Mn2GeTe4 (I-42m, tetragonal) was studied in LDA, where its calculated E_g^dir equals 0.626 eV. 1T-hafnium(IV) sulfide was studied in HSE06, where its calculated E_g^dir equals 2.770 eV.